DFT results

compound & symmetry & theory & remark & enthalpy of mixing ΔH$_{mix}$ from the Cmmm end members AlNbO$_{4}$ and AlTaO$_{4}$ [meV/atom] \\
\hline
Al$_{2}$TaNbO$_{8}$ & No. 71 & r²SCAN+D3(BJ)-ATM & doubtful: it includes the strain energy of another functional's geometry & 0.267 \\